* clean W(110), reaction [C4H9S]* + Si(OH)(OtBu)3 → OH* + [C4H9S]Si(OtBu)3 (Si(OH)(OtBu)3 = tris(tert-butoxy)(hydroxy)silane) at a full inhibitor layer of butanethiol (bound by BuSH → C4H9S* + ½ H2; 6.1 per nm²), less one molecule per cell,, in-plane cell area 1.48 nm², pressure of the gas 10 Pa: transition-state theory on optB88-vdW//r2SCAN+rVV10 (remark: not checked against measurements; a surface atom is drawn up, over an unknown barrier; an inhibitor lifts off the surface, over an unknown barrier; from a constrained structure, not a true saddle; the reference layer relaxed to a lower form; with estimated vibrations) base-10 logarithm of the unimolecular rate constant from the adsorbed state in s⁻¹ at 250 °C -72.8
* low-cristobalite SiO₂(101) carrying 4.9 surface-bound OCH₃ species per nm², reaction OMe* + MoCl5 → Cl* + MoCl4(OMe), in-plane cell area 1.63 nm², pressure of the gas 10 Pa: transition-state theory on rev-vdW-DF2//r2SCAN+rVV10 (remark: this method missed its lab check on sticking probabilities; an approximate top, which may be no true saddle; with estimated vibrations) log10 of the net rate per site in s⁻¹ at 150 °C, for this reaction in the absence of competing ones -10.1, log10 of the net rate per site in s⁻¹ at 250 °C, for this reaction in the absence of competing ones -8.6, log10 of the net rate per site in s⁻¹ at 350 °C, for this reaction in the absence of competing ones -7.6, log10 of the net rate per site in s⁻¹ at 450 °C, for this reaction in the absence of competing ones -6.8
* clean (100) surface of TiN, reaction Mo(CO)6 → Mo(CO)5* + CO* at a full inhibitor layer of pyridine (bound by pyridine → C5H4N* + ½ H2; 4.5 per nm²), supercell area of 1.78 nm²: r2SCAN+rVV10 (remark: not checked against measurements; from a constrained structure, not a true saddle; the inhibitors move aside, over an unknown barrier) transition-state energy relative to the separated reactants 3.84 eV, inhibitor-induced shift in transition-state energy (inhibited minus uninhibited surface, each at its best site) 4.92 eV
* bare TaN(100) (cubic, distorted), HfCl4 adsorbed on a full inhibitor layer of butylphosphonic acid (bound by BuPO3H2 → PC4H10O3* + ½ H2; 5.2 per nm²), less one molecule per cell,, supercell area of 1.54 nm²: transition-state theory on rev-vdW-DF2//r2SCAN+rVV10 (remark: not checked against measurements; its electronic state is in doubt; the adsorbed precursor has a lower state, perhaps behind a barrier; the ideal slab's distortion is peculiar to this cell; the reference layer relaxed to a lower form; with estimated vibrations) Arrhenius activation energy for molecular desorption (250 °C) 0.36 eV, 150 °C rate constant for desorption as the intact molecule, as log10(k/s⁻¹) 12.1, 250 °C rate constant for desorption as the intact molecule, as log10(k/s⁻¹) 13.0
* clean Mo(110), Si(NCO)4 adsorbed on a full inhibitor layer of butanethiol (bound by BuSH → C4H9S* + ½ H2; 5.9 per nm²), in-plane cell area 1.54 nm², pressure of the gas 10 Pa: transition-state theory on rev-vdW-DF2//r2SCAN+rVV10 (remark: not checked against measurements; its electronic state is in doubt; with estimated vibrations) log₁₀ of the equilibrium fractional surface coverage of the undissociated molecule at 250 °C, reactions excluded -10.8
* H-terminated Si(110) (one H per top-layer Si atom), reaction Si-H* + Ru(dmbd)(CO)3 → Si-Ru(CO)3(dmbd·H)* (Ru(dmbd)(CO)3 = tricarbonyl(2,3-dimethylbutadiene)ruthenium), supercell area of 1.25 nm²: rev-vdW-DF2//r2SCAN+rVV10 (remark: not checked against measurements) energy of the adsorbed products relative to the separated reactants 0.47 eV
* amorphous MoO3 with 4.1 OH per nm² (a model of molybdenum's native oxide), carrying the product of Ru(dmbd)(CO)3 → Ru(dmbd)(CO)2* + CO, H2 adsorbed, 1.46 nm² cell: r2SCAN+rVV10 (remark: one patch of a glass that a learned potential made; the precursor's own reaction is doubtful) μ_cell(after adsorption) − μ_cell(before adsorption), positive for the positive end outward 0.34 e Å, zero-point energy correction to the adsorption energy 0.17 eV, adsorption entropy ΔS_ads at 250 °C and 1 bar, harmonic approximation -116 J/(mol K)
* O-MoO₂Br*-bearing amorphous Al₂O₃ surface with 7.2 OH per nm², made by O-H* + MoO₂Br₂ → O-MoO₂Br* + HBr, H2 adsorbed, supercell area of 1.11 nm²: ωB97M-V//r2SCAN+rVV10 (remark: not checked against measurements; one patch of a glass that a learned potential made; the slab has a lower form) ΔE_ads for the molecularly adsorbed state (negative = stable) -0.13 eV
* Ru(0001) with a (2×2) overlayer of 0.25 ML O in hcp hollow sites, reaction [C4H9S]* + Ru(EtCp)2 → EtCp* + [C4H9S]Ru(EtCp) (Ru(EtCp)2 = bis(ethylcyclopentadienyl)ruthenium) at a full inhibitor layer of butanethiol (bound by BuSH → C4H9S* + ½ H2; 5.7 per nm²), supercell area of 1.76 nm²: rev-vdW-DF2//r2SCAN+rVV10 (remark: not checked against measurements; a surface atom is drawn up, over an unknown barrier; from a constrained structure, not a true saddle) transition-state energy relative to the separated reactants 7.74 eV, E_TS − E_IS, with the adsorbed state as initial state (IS) 8.19 eV
* monoclinic HfO₂(1̄11) hydroxylated to 2.3 OH/nm² at terminal sites and 2.3 OH/nm² at bridging sites, reaction [C4H9S]* + HfCl4 → Cl* + [C4H9S]HfCl3* at a full inhibitor layer of butanethiol (bound by BuSH + OH* → C4H9S* + H2O; 3.8 per nm²), supercell area of 1.31 nm²: rev-vdW-DF2//r2SCAN+rVV10 (remark: not checked against measurements) ΔE_rxn (separated reactants → separated products) 0.44 eV
* Si(110) bearing one H per top Si atom, paired against amorphous SiO₂ with an OH coverage of 4.1 nm⁻², initial uptake of Mo(CO)6 with no inhibitor, precursor pressure of 10 Pa: transition-state theory on rev-vdW-DF2//r2SCAN+rVV10 (no better than guessing on published processes) (remark: this method missed its lab check on sticking probabilities; first steps on ideal surfaces, not a film's selectivity; one patch of a glass that a learned potential made; the slab has a lower form; this approach missed its lab check on selectivity) base-10 logarithm of the uptake rate on H-passivated Si(110) divided by that on SiO₂ at 150 °C -7.0, base-10 logarithm of the uptake rate on H-passivated Si(110) divided by that on SiO₂ at 250 °C -5.5, base-10 logarithm of the uptake rate on H-passivated Si(110) divided by that on SiO₂ at 350 °C -4.4
* native oxide of tungsten, modeled as amorphous WO₃ with 4.1 OH per nm², HfCl4 adsorbed on a full inhibitor layer of 3-hexyne (bound by hexyne + H* → C6H11*; 2.7 per nm²), less one molecule per cell,, in-plane cell area 1.46 nm², pressure of the gas 10 Pa: transition-state theory on optB88-vdW//r2SCAN+rVV10 (remark: not checked against measurements; one patch of a glass that a learned potential made; the adsorbed precursor has a lower state, perhaps behind a barrier; with estimated vibrations) log₁₀ of the equilibrium fractional surface coverage of the undissociated molecule at 250 °C, reactions excluded -2.9
* clean Cu(111), inhibitor layer of diethyl disulfide (bound by Et2S2 → 2 C2H5S*), supercell area of 1.48 nm²: rev-vdW-DF2//r2SCAN+rVV10 (remark: r2SCAN+rVV10 missed its lab check on layers' densities and losses) number of molecules per unit area at saturation (until sites run out or further molecules gain over 1.3 eV less than the first) 2.7 molecules per nm²
* wurtzite CoO(0001) with 5.7 bridging OH per nm² (a model of cobalt's native oxide), carrying the product of MoO2Cl2 → MoO2Cl* + Cl*, reaction MoO2Cl* + H2 → MoHOCl(OH)*, in-plane cell area 1.40 nm², pressure of the gas 10 Pa: transition-state theory on r2SCAN+rVV10 (remark: not checked against measurements; other bonds change too; with estimated vibrations) log10 A (s⁻¹), reaction from the adsorbed state, 250 °C 10.5, base-10 logarithm of the unimolecular rate constant from the adsorbed state in s⁻¹ at 250 °C -3.8
* clean Pt(111), reaction Ru(EtCp)(dmpd) → C14H19Ru* + H* (by C-H scission; Ru(EtCp)(dmpd) = (2,4-dimethylpentadienyl)(ethylcyclopentadienyl)ruthenium), supercell area of 1.07 nm²: RPBE//r2SCAN+rVV10 (remark: r2SCAN+rVV10 missed its lab check on barriers; a higher saddle may lie on the way; crowded by its periodic images; its electronic state is in doubt; the adsorbed molecule has a nearly broken bond) E_TS − E_IS, with the adsorbed state as initial state (IS) 0.79 eV
* clean NiSi(010) (Pnma setting, b the shortest axis), reaction C4H9S* → C4H9* + S* at a full inhibitor layer of butanethiol (bound by BuSH → C4H9S* + H*; 4.4 per nm²), supercell area of 1.13 nm²: transition-state theory on optB88-vdW//r2SCAN+rVV10 (remark: r2SCAN+rVV10 missed its lab check on layers' densities and losses; a lower path may exist; the products may lie far above their lowest places; the slab has a lower form; with estimated vibrations) decadic logarithm of the reverse reaction rate constant, k in s⁻¹, at 250 °C 9.0
* clean Co(0001), reaction C2H3O2* + H2 → AcOH + H* at a full inhibitor layer of acetic acid (bound by AcOH → C2H3O2* + ½ H2; 6.8 per nm²), supercell area of 1.47 nm²: RPBE//r2SCAN+rVV10 (remark: r2SCAN+rVV10 missed its lab check on layers' densities and losses) transition-state energy relative to the separated reactants 0.77 eV, maximum activation energy from any minimum along the reaction path 0.25 eV, energy of the adsorbed products relative to the separated reactants -0.02 eV
* hydroxylated rutile SnO₂(110) surface, terminal OH density 4.7 nm⁻² and bridging OH density 4.7 nm⁻², reaction O-[C3H9Si]* + HfCl4 → O-HfCl3* + [C3H9Si]Cl at a full inhibitor layer of (dimethylamino)trimethylsilane (bound by SiMe3(NMe2) + H* → SiC3H9* + C2H7N; 2.3 per nm²), less one molecule per cell,, supercell area of 1.29 nm²: optB88-vdW//r2SCAN+rVV10 (remark: not checked against measurements; from a constrained structure, not a true saddle; sensitive to the slab's thickness) transition-state energy relative to the separated reactants 0.88 eV, E_TS − E_IS, with the adsorbed state as initial state (IS) 2.57 eV
* amorphous Si₃N₄ surface with 4.3 NH₂ nm⁻² and 4.3 NH nm⁻², reaction [C8H17O3P]H* + HfCl4 → [C8H17O3P]HfCl3* + HCl at a full inhibitor layer of octylphosphonic acid (bound by OctPO3H2 + NH2* → PC8H18O3* + NH3; 4.3 per nm²), less one molecule per cell,, in-plane cell area 1.16 nm², pressure of the gas 10 Pa: transition-state theory on HSE06-D3(BJ)//r2SCAN+rVV10 (remark: not checked against measurements; from a constrained structure, not a true saddle; its edge-sharing tetrahedra may be unusually reactive; one patch of a glass that a learned potential made; the reference layer relaxed to a lower form; the slab has a lower form; the top may be a constrained point on the way into the layer; with estimated vibrations) E_a(from adsorbed state, 250 °C) in the Arrhenius rate law 0.16 eV, base-10 logarithm of the unimolecular rate constant from the adsorbed state in s⁻¹ at 250 °C 10.5, log10 of the reactive sticking probability at 250 °C -3.0
* clean Rh(111), reaction Ru(EtCp)2 → C14H17Ru* + H* (by C-H scission; Ru(EtCp)2 = bis(ethylcyclopentadienyl)ruthenium), supercell area of 0.99 nm²: r2SCAN+rVV10 (remark: crowded by its periodic images; r2SCAN+rVV10's magnetism here may be an artefact) C–H separation at the saddle point for the bond that breaks 1.54 Å, lower bound on the magnitude of the imaginary vibrational frequency at the transition state 770 cm^-1
* disordered RuO₂ on Ru(0001) with an OH density of 3.8 nm⁻² (ruthenium native-oxide model), reaction CoCp2 → C10H9Co* + H* (by C-H scission, and then H2O leaves to the gas, taking the surface's OH with it; CoCp2 = bis(cyclopentadienyl)cobalt), in-plane cell area 1.57 nm², pressure of the gas 10 Pa: transition-state theory on rev-vdW-DF2//r2SCAN+rVV10 (remark: this method missed its lab check on sticking probabilities; its electronic state is in doubt; one patch of a glass that a learned potential made) decadic logarithm of the reverse reaction rate constant, k in s⁻¹, at 250 °C 10.4, log10 of the reactive sticking probability at 250 °C -0.1
* Ge(100) (bare, buckled dimers, p(2×2)) vs. SiO₂ (amorphous, 4.1 OH nm⁻²), initial uptake of Si3H8 with no inhibitor, precursor pressure of 10 Pa: transition-state theory on r2SCAN+rVV10 (no better than guessing on published processes) (remark: this method missed its lab check on sticking probabilities; first steps on ideal surfaces, not a film's selectivity; one patch of a glass that a learned potential made; the slab has a lower form; this approach missed its lab check on selectivity) base-10 logarithm of the relative uptake rate on bare germanium versus SiO₂ at 400 °C 9.1
* hydroxylated monoclinic ZrO₂(1̄11) (4.5 bridging OH per nm²) bearing the product of O-H* + MoO₂Br₂ → O-MoO₂Br* + HBr, H2 adsorbed, in-plane cell area 1.33 nm², pressure of the gas 10 Pa: transition-state theory on optB88-vdW//r2SCAN+rVV10 (remark: not checked against measurements) log₁₀ of the equilibrium fractional surface coverage of the undissociated molecule at 250 °C, reactions excluded -7.9
* adsorbate-free (111) surface of CoSi₂ whose outermost trilayer is Si-Co-Si, reaction [C6H6N]* + MoCl5 → Cl* + [C6H6N]MoCl4 at a full inhibitor layer of aniline (bound by aniline → C6H6N* + H*; 3.6 per nm²), less one molecule per cell,, in-plane cell area 1.10 nm², pressure of the gas 10 Pa: transition-state theory on optB88-vdW//r2SCAN+rVV10 (remark: not checked against measurements; from a constrained structure, not a true saddle; with estimated vibrations) E_a(from adsorbed state, 400 °C) in the Arrhenius rate law 0.27 eV, base-10 logarithm of the unimolecular rate constant from the adsorbed state in s⁻¹ at 400 °C 11.2, log10 of the reactive sticking probability at 400 °C 0.0